Calculated properties

formula, symmetry, case, method, remark, result
(010) facet of YF3, -, "ligand transfer F* + AlCl(CH3)2 → CH3* + AlFCl(CH3), which hands CH3 to a top Y atom (originally bonded to 8 F), surface unit cell of 1.66 nm²", transition-state theory on HSE06-D3(BJ)//r2SCAN+rVV10, r2SCAN+rVV10 missed its lab check on barriers; a higher saddle may lie on the way; a lower path may exist; the products lie above the transition state, "log10 of the reaction rate per free site (s⁻¹) from the gas at 1 Torr and 350 °C -0.2; log10 k_ads→TS (s⁻¹) at 150 °C, adsorbed state as reactant -5.3; log10 k_ads→TS (s⁻¹) at 250 °C, adsorbed state as reactant -1.9; log10 k_ads→TS (s⁻¹) at 350 °C, adsorbed state as reactant 0.3"
"freestanding (011)-oriented ZrO2 thin film 8 cation layers thick, cut from the ferroelectric orthorhombic Pca2_1 phase", -, "polar along c, each face carrying 3 NH3 per 38 Å² surface cell", r2SCAN+rVV10, not checked against measurements; it may have no barrier to the lower form; only metastable, bulk-referenced out-of-plane strain between cation planes 1 and 2 (labeled from the face with positive bound polarization charge) -15.2 %; bulk-referenced out-of-plane strain between cation planes 2 and 3 (labeled from the face with positive bound polarization charge) 8.5 %; bulk-referenced out-of-plane strain between cation planes 3 and 4 (labeled from the face with positive bound polarization charge) -2.3 %; bulk-referenced out-of-plane strain between cation planes 4 and 5 (labeled from the face with positive bound polarization charge) 3.5 %; bulk-referenced out-of-plane strain between cation planes 5 and 6 (labeled from the face with positive bound polarization charge) -2.2 %; bulk-referenced out-of-plane strain between cation planes 6 and 7 (labeled from the face with positive bound polarization charge) 3.2 %
the gas-phase dissociative electron attachment e⁻ + RuCp(SiH3)(CO)2 → RuCp(CO)2⁻ + SiH3, -, -, B2GP-PLYP-D3(BJ)//ωB97X-D3(BJ), not checked against measurements, thermochemical threshold at 0 K 1.19 eV
NbAs (niobium arsenide), I4_1md, "freestanding 0.59-nm-thick (001)-oriented thin film, asymmetric slab of 4 atomic layers, ordered H adlayer (8.3 atoms/nm²) on the Nb-terminated top surface", r²SCAN, "magnetic here, unlike the bulk, perhaps spuriously; functionals differ widely on its moments", electronic density of states D(EF) per atom of the conducting material 0.376 states/(eV atom)
amorphous InGaZnO4, -, "O atom (bonded to 2 In, 1 Ga and 1 Zn at 1.86 to 2.29 Å), defect-free, quenched sample 1", LAK on r2SCAN geometries, such values missed their lab check; a learned potential made the glass, ¹⁷O quadrupolar coupling constant C_Q -1.99 MHz
surface reaction WCl5(ads) + SiI3(ads) → WCl4(ads) + SiClI3(ads) on Si-terminated tetragonal WSi2(112), -, -, harmonic transition-state theory on optB88-vdW//rev-vdW-DF2, the same calculation in rev-vdW-DF2 missed its lab check on barriers; a much lower path may exist; a reactant or product has no intact minimum; further bonds break past the saddle, "log10 of the forward rate constant in s⁻¹ at 200 °C, per site at unit coverages 0.2; log10 of the forward rate constant in s⁻¹ at 300 °C, per site at unit coverages 2.4; log10 of the forward rate constant in s⁻¹ at 400 °C, per site at unit coverages 4.0"
Ru2P (ruthenium phosphide), Pnma, "at the r2SCAN equilibrium geometry, lattice constants ordered b < a < c", r2SCAN + Boltzmann transport with a constant mean free path, not checked against measurements, "transverse ordinary magnetoresistance Δρ/ρ0 (three-axis mean, B × mean free path = 100 T·nm) 2.9 %; transverse ordinary magnetoresistance Δρ/ρ0 (three-axis mean, B × mean free path = 1000 T·nm) 68 %; orbital magnetoresistance with field parallel to current (average of three axes, B times mean free path = 100 T nm) 1.4 %; orbital magnetoresistance with field parallel to current (average of three axes, B times mean free path = 1000 T nm) 20 %"
(101) face of alpha-cristobalite SiO2 carrying 4.9 hydroxyls per square nanometre as single silanols, -, "C atom (in C3H10N, which has no bond to the surface; bonded to 2 H, N and C) of reacted HNEtMe (turned into C3H10N (with H from the slab, with no bond to the surface)), adsorbed at an areal density of 0.61/nm²", r2SCAN ΔSCF on r2SCAN+rVV10 geometries, "its lab check passed, but had no case like this; other products may be lower", "C 1s core ionization energy (relative to the vacuum level of the surface with no adsorbate, calibrated using one experimental peak) 292.11 eV"
polar orthorhombic (Pca21) HfO2 with Sc on 6.25% of the cation sites and Nb on 6.25% of the cation sites, -, "stress-free, one quasi-random Hf28Sc2Nb2O64 cell, single domain, axis 1 the long one and 3 along the polarization as counted from fluorite", GGA-PBEsol, not checked against measurements, piezoelectric coefficient e33 -1.33 C m⁻²; piezoelectric coefficient e31 -1.72 C m⁻²; piezoelectric coefficient e32 -1.47 C m⁻²; piezoelectric coefficient e15 -0.27 C m⁻²; piezoelectric coefficient e24 0.71 C m⁻²
"benzaldehyde adsorbed on bare θ-TaN(0001), ending in Ta", -, "molecular adsorbate, areal density 1.12 nm⁻²", r2SCAN+rVV10, "the surface is metastable, as it has a lower form", "adsorbate net charge from Bader analysis -2.74 e; adsorbate-induced work-function shift, Δφ -0.88 eV"
dissociative ionization of gaseous InOCl into InCl + O⁺ + 2 e⁻ by electron impact, -, -, B2GP-PLYP-D3(BJ)//ωB97X-D3(BJ), not checked against measurements, thermochemical threshold at 0 K 15.83 eV
CsCl-type CaTl, -, geometry optimized at the r²SCAN level, r2SCAN + Boltzmann transport with a constant mean free path, this method missed its lab check, apparent charge-carrier density from the modulus of the mean Hall constant at 295 K 13.1 ×10²² cm⁻³; μH/λ at 295 K (mean free path λ in nm) 0.407 cm2/V·s
amorphous In-Zn mixed oxide with a molar In-to-Zn ratio of 2:1, -, "Zn atom (bonded to 4 O; 3.63 Å from the defect) at interstitial H (charge -1; as H on metal; nearest metals In at 1.8 Å, In at 1.9 Å, Zn at 2.9 Å, In at 3.0 Å and Zn at 3.4 Å)", HSE06 on r2SCAN geometries, "such values missed their lab check; a learned potential made the glass; usually not the lowest form at this charge; the sign means little, as η is near 1", zinc-67 quadrupolar coupling C_Q 24.3 MHz
reaction Rh(CH2CHCHCH2)Cp(g) + 19/2 O2(g) → Rh(s) + 9 CO2(g) + 9/2 H2(g) + H2O(g), -, -, RPBE//rev-vdW-DF2, "this method missed its lab check, putting depositions too far uphill", "reaction energy (electronic) -38.46 eV; ΔrG at 200 °C, pi = 1 bar for every gas -40.98 eV; ΔrG at 300 °C, pi = 1 bar for every gas -41.40 eV; ΔrG at 400 °C, pi = 1 bar for every gas -41.84 eV"
Ce dopant on the Hf site at the 180° (100) domain wall in orthorhombic Pca2_1 Hf0.5Zr0.5O2, -, "with the tetragonal pattern reversed and the polar layers in register, cations ordered in planes that alternate along c, charge 0, defect at (0, 0, 0) of the non-polar parent's cell, one defect per 51 Å² of wall, wall moving with oxygen crossing the cation plane", r2SCAN on r2SCAN+rVV10 geometries, not checked against measurements, activation energy for motion of an equal area of pristine domain wall 0.105 eV
free pair of neutral zinc and germanium atoms, -, "state: lowest found, energy reference: free atoms", scalar-relativistic Hartree-Fock, not checked against measurements, V(r = 2 Å) 1.123 eV; V(r = 2.2 Å) 0.175 eV
the reaction AlF2* → AlF* + F* on Al-terminated Al3Ti(110), -, -, harmonic transition-state theory on r2SCAN+rVV10//rev-vdW-DF2, the same calculation in rev-vdW-DF2 missed its lab check on barriers, "200 °C forward rate constant, log10(k/s⁻¹) 5.8; 300 °C forward rate constant, log10(k/s⁻¹) 7.1; 400 °C forward rate constant, log10(k/s⁻¹) 8.0; common logarithm of the rate constant of the back reaction in s⁻¹ per site, at 300 °C and unit coverages 11.7"
CoAl, Pm-3m, "F trapped at a vacancy of Co, F next to 1 Co and 4 Al, including the vacancy's formation, F taken from F2 gas, removed Co referred to the pure element", r2SCAN+rVV10 on rescaled r2SCAN geometries, "not checked against measurements; run without spin, though r2SCAN would give the crystal moments", solution energy E_sol excluding zero-point energy -0.40 eV; dissolution energy with r2SCAN zero-point correction -0.40 eV
amorphous HfO2 with 6.7 F per nm², -, "reaction Hf(OCH3)2* + 2 F* → Hf vacancy + HfF2(OCH3)2(g) at a top Hf atom (originally bonded to 5 F and 1 O), 1.19 nm² cell", rev-vdW-DF2//r2SCAN+rVV10, "not checked against measurements; one patch of a glass that a learned potential made; the surface is metastable, as it has a lower form", desorption energy of the volatile etch product 4.10 eV
"NH2/NH-terminated amorphous Si3N4 (4.3 NH2/nm², 4.3 NH/nm²)", -, "HfI4 adsorbed on a full inhibitor layer of acetic acid (bound by AcOH + NH2* → C2H3O2* + NH3; 4.3 per nm²), less one molecule per cell,, A = 1.16 nm², P = 10 Pa", transition-state theory on HSE06-D3(BJ)//r2SCAN+rVV10, not checked against measurements; one patch of a glass that a learned potential made; the slab has a lower form; with estimated vibrations, "log10(θ) at adsorption-desorption equilibrium for the intact molecule, 250 °C, reactions ignored 0.0"
Cu_3 cluster on a 1T-PtSe2 monolayer, -, "lowest-energy geometry found, no chemical reaction with the support", GGA-PBEsol, the same calculation in r2SCAN+rVV10 missed its lab check; rests on an intact structure that is metastable against reacting with the surface, Eb/n relative to isolated adatoms (positive = attractive) 0.27 eV; dissociation energy for loss of one atom as an isolated adatom 0.54 eV; energy per atom relative to the bulk metal 1.64 eV; Eb/n relative to isolated gas-phase atoms (positive = bound) 2.43 eV
bare Ru(0001), -, "reaction Ru(tmm)(CO)3 → Ru(tmm)(CO)2* + CO* (Ru(tmm)(CO)3 = tricarbonyl(trimethylenemethane)ruthenium), 1.01 nm² cell, gas at 10 Pa", transition-state theory on r2SCAN+rVV10, "this method missed its lab check on sticking probabilities; an unconfirmed saddle; the adsorbed molecule has a nearly broken bond; the product can fall back, so it assumes a further step that takes 1 s; with estimated vibrations", "log10 of the site-normalized net reaction rate in s⁻¹ at 150 °C, with competing channels neglected 0.5; log10 of the site-normalized net reaction rate in s⁻¹ at 250 °C, with competing channels neglected 0.6; log10 of the site-normalized net reaction rate in s⁻¹ at 350 °C, with competing channels neglected 0.6; log10 of the site-normalized net reaction rate in s⁻¹ at 450 °C, with competing channels neglected 0.6"
gas-phase dissociation MgCp⁺ → Mg + Cp⁺, -, -, ωB97M-V//ωB97X-D3(BJ), "not checked against measurements; unsure, as CCSD(T) disagrees", dissociation energy (T = 0 K) 3.59 eV
bare Mo(110), -, "reaction Mo(NMe2)4 → Mo(NMe2)3* + NMe2* (Mo(NMe2)4 = tetrakis(dimethylamido)molybdenum) at a full inhibitor layer of (dimethylamino)trimethylsilane (bound by SiMe3(NMe2) → SiC5H14N* + ½ H2; 2.0 per nm²), less one molecule per cell,, 1.54 nm² cell, gas at 10 Pa", transition-state theory on rev-vdW-DF2//r2SCAN+rVV10, not checked against measurements; with estimated vibrations, Arrhenius Ea of the reaction from the adsorbed state at 250 °C 0.15 eV; log10[k(250 °C)/s⁻¹] for the adsorbed precursor state reacting 11.6; log10 of the backward rate constant (s⁻¹) at 250 °C 6.7; log10 of the reactive sticking coefficient at 250 °C 0.0
MoF_ads + H_ads -> Mo_ads + HF_ads on Mo5Si3(110) (Si-terminated), -, -, optB88-vdW//rev-vdW-DF2, "the same calculation in rev-vdW-DF2 missed its lab check; the saddle is only one stage's, and another may be higher; DFT didn't follow the whole path; the saddle is mainly another motion than the bond's breaking", transition-state energy relative to the separately adsorbed reactants 2.38 eV
the reaction RuCp2* → Ru(cyclo[CCHCHCHCH])(Cp)* + H* on Al-terminated RuAl(100) precovered with 5.0 C2H5 per nm², -, 1.61 nm² cell, RPBE//rev-vdW-DF2, "the reactant is unbound in this method, so this means little", activation energy (Ea) relative to the adsorbed reactant state 3.51 eV
amorphous In-Ga mixed oxide with a molar In-to-Ga ratio of 3:1, -, "O atom (neighbours Ga at 1.84 Å (which has 4 O), In at 2.08 Å (5 O), In at 2.13 Å (5 O); 2.16 Å from the defect) at an O vacancy (charge +2; the missing O was bonded to 4 In; nearest metals In at 2.3 Å, In at 2.3 Å, In at 2.5 Å, In at 3.0 Å and In at 3.2 Å)", r2SCAN ΔSCF, "not checked against measurements; a learned potential made the glass; includes a lasting rearrangement of the glass; without the cell's charged background, about 0.2 eV higher per unit of positive charge", core-electron binding energy shift ΔCEBE of O 1s from the O mean in the defect-free film 0.82 eV
a-In–Ga–Zn–O with cation ratio In:Ga:Zn = 3:1:2, -, "O atom (neighbours Zn at 1.89 Å (which has 4 O), In at 2.06 Å (6 O), In at 2.11 Å (5 O)), defect-free, melt-quenched sample 1, broadened by 1 eV, energy scale aligned to the experimental peak of ZnO", LAK with a full core hole on r2SCAN geometries, not checked against measurements; a learned potential made the glass, "σ_peak (O K-edge absorption, 1st of 2 peaks) 0.71 Mb; σ_abs at O K-edge peak 2 of 2 0.90 Mb"
free pair of neutral cobalt and rhodium atoms, -, "energy: CM frame, scattering: classical, potential: repulsive part, state: lowest found", scalar-relativistic PBE0, not checked against measurements, momentum-transfer cross section at 100 eV 3.73 Å²; momentum-transfer cross section at 300 eV 2.40 Å²; momentum-transfer cross section at 1000 eV 1.37 Å²; momentum-transfer cross section at 3000 eV 0.748 Å²
amorphous In-Ga-Zn oxide (In:Ga:Zn = 1:2:1), -, "In atom (neighbours O at 2.14, 2.27, 2.28, 2.33 and 2.33 Å; H at 1.79 and 2.40 Å; nearest metal Ga at 3.05 Å; 1.79 Å from the defect) at an O vacancy holding two H (charge 0; as two H on metals; the missing O was bonded to 1 In, 2 Ga and 1 Zn; nearest metals Zn at 1.9 Å, Ga at 2.0 Å, In at 2.2 Å, Ga at 3.0 Å and Ga at 3.2 Å)", LAK on r2SCAN geometries, "such values missed their lab check, which had only other elements; a learned potential made the glass; includes a lasting rearrangement of the glass", ¹¹⁵In quadrupolar coupling constant C_Q -364 MHz; quadrupolar asymmetry parameter ηQ 0.61
L12 ScPt3, Pm-3m, geometry optimized at the r²SCAN level, LAK, -, "ρ₀ × λ, isotropic constant electron mean free path 10.2 ×10⁻¹⁶ Ω m²"
Pd single atom on suspended monolayer h-BN containing a four-atom vacancy cluster (B + 3 nearest neighbours), -, at its adsorption site, r2SCAN+rVV10, -, q_Bader(Pd) -0.29 e; local magnetic moment on the Pd atom from Hirshfeld partitioning 0.00 Bohr magnetons; total magnetization 0 Bohr magnetons; shortest palladium–boron distance 2.05 angstrom